Calculated properties

According to r2SCAN + one-dimensional multiphonon theory with HSE06 coupling, an oxygen interstitial defect complexed with a hydrogen interstitial defect in 4H-SiC (P63mc) (net spin 1 μB at charge 0 and 0 μB at charge -1, in a metastable form at charge -1) (remark: one charge is never the lowest (negative U); one charge would lose its carrier to a band; such values missed their lab check badly, and real capture can be far faster) has an electron trapping cross-section at room temperature, direct multiphonon mechanism, trap charge 0 before capture of 4.9e-18 cm².
At the HISS + one-dimensional multiphonon theory with HSE06 coupling level, the indium vacancy complexed with tin replacing gallium in InGaZnO4 (P2/m) (with its cations ordered, on the In site with 6 O neighbours at a mean 2.19 Å, net spin 2 μB at charge 0 and 1 μB at charge -1) (remark: one charge is never the lowest (negative U); the same atoms are lower as another defect; from an extrapolated curve; near or past the s-wave limit, so it only shows fast capture; such values missed their lab check badly, and real capture can be far faster) shows a σp(T = 300 K) for direct multiphonon capture of a hole at a defect of charge -1 of 5.7e-14 cm².
According to HSE06 + one-dimensional multiphonon theory, iron replacing gallium in GaAs (net spin 5 μB at charge 0 and 4 μB at charge -1) (remark: other routes probably dominate; such values missed their lab check badly, and real capture can be far faster) has a σp(T = 300 K) for direct multiphonon capture of a hole at a defect of charge -1 of 1.8e-17 cm², a σp(T = 150 K) for direct multiphonon capture of a hole at a defect of charge -1 of 4.3e-18 cm², a σp(T = 450 K) for direct multiphonon capture of a hole at a defect of charge -1 of 4.6e-17 cm², a hole trapping coefficient at room temperature via direct multiphonon emission, trap charge state -1 prior to capture of 2.7e-10 cm³/s and a thermal activation energy of σp near 300 K, hole capture by the defect in charge state -1 of 0.06 eV.
At the HSE06 + one-dimensional multiphonon theory level, Mo on Ti's site in rutile TiO2 (P42/mnm) (net spin 0 μB at charge +2 and 1 μB at charge +1) (remark: depends on the cell's size; the host also self-traps holes; other routes probably dominate; depends on where the coupling is taken; such values missed their lab check badly, and real capture can be far faster) shows a σp(T = 300 K) for direct multiphonon capture of a hole at a defect of charge +1 of 3.1e-21 cm², a σp(T = 150 K) for direct multiphonon capture of a hole at a defect of charge +1 of 1e-21 cm², a σp(T = 450 K) for direct multiphonon capture of a hole at a defect of charge +1 of 9.9e-21 cm², a hole trapping coefficient at room temperature via direct multiphonon emission, trap charge state +1 prior to capture of 2.3e-14 cm³/s and a thermal activation energy of σp near 300 K, hole capture by the defect in charge state +1 of 0.06 eV.
At the DD-r2SCAN + one-dimensional multiphonon theory with HSE06 coupling level, the nitrogen vacancy complexed with phosphorus replacing silicon in beta-Si3N4 (on the N site with 3 Si neighbours at a mean 1.74 Å, net spin 0 μB at charge 0 and 1 μB at charge -1) (remark: one charge is never the lowest (negative U); from an extrapolated curve; depends on where the coupling is taken; such values missed their lab check badly, and real capture can be far faster) shows an electron trapping cross-section at room temperature, direct multiphonon mechanism, trap charge 0 before capture of 2.6e-18 cm².
At the HSE06 + one-dimensional multiphonon theory level, copper replacing zirconium in monoclinic ZrO2 (net spin 1 μB at charge 0 and 0 μB at charge -1) (remark: the spin is unsure; a lower electronic state was found; the host also self-traps holes; from an extrapolated curve; near or past the s-wave limit, so it only shows fast capture; such values missed their lab check badly, and real capture can be far faster) shows a σp(T = 300 K) for direct multiphonon capture of a hole at a defect of charge -1 of 3.1e-14 cm², a σp(T = 150 K) for direct multiphonon capture of a hole at a defect of charge -1 of 7e-14 cm², a σp(T = 450 K) for direct multiphonon capture of a hole at a defect of charge -1 of 1.9e-14 cm², a hole trapping coefficient at room temperature via direct multiphonon emission, trap charge state -1 prior to capture of 2e-07 cm³/s and a thermal activation energy of σp near 300 K, hole capture by the defect in charge state -1 of -0.03 eV.
According to HISS + one-dimensional multiphonon theory with HSE06 coupling, F on O's site next to a vacancy of O in α-Al2O3 (R-3c) (net spin 0 μB at charge +3 and 1 μB at charge +2, in a metastable form at charge +2) (remark: the pair isn't bound at some charges; from an extrapolated curve; other routes probably dominate; such values missed their lab check badly, and real capture can be far faster) has an electron trapping cross-section at room temperature, direct multiphonon mechanism, trap charge +3 before capture of 2e-24 cm².
According to HISS + one-dimensional multiphonon theory with HSE06 coupling, manganese replacing gallium complexed with calcium replacing gallium in GaN (net spin 2 μB at charge +1 and 3 μB at charge 0) (remark: such values missed their lab check badly, and real capture can be far faster) has a σp(T = 300 K) for direct multiphonon capture of a hole at a defect of charge 0 of 1.8e-14 cm².